{"compound": "CoSi2", "space_group": "Fm-3m", "system": "Y diffusing by the vacancy mechanism, on the Co sublattice, in a pair with one Co vacancy", "method": "r2SCAN meta-GGA", "QTAIM (Bader) net atomic charge of Y at the saddle point [e]": 1.54, "transition-state yttrium magnetic moment [μ_B]": 0, "relaxation volume ΔV_rel at the transition state [Å3]": 24.8, "shortest Y-Si interatomic distance at the saddle point [Å]": 2.66, "shortest Y-Co interatomic distance at the saddle point [Å]": 2.67}
{"compound": "single interstitial Y atom in a-Ni60Nb40", "system": "initially placed in the largest voids and relaxed, averaged over sites", "method": "r2SCAN meta-GGA", "remark": "a learned potential made the glass", "Bader partial charge of yttrium at rest, not at the saddle point [e]": 1.45, "atomic volume of Y at its relaxed site from Bader analysis [Å3]": 13.8, "magnetic moment of Y at its equilibrium site [μ_B]": 0, "minimum interatomic distance to Y at its resting site [Å]": 2.58}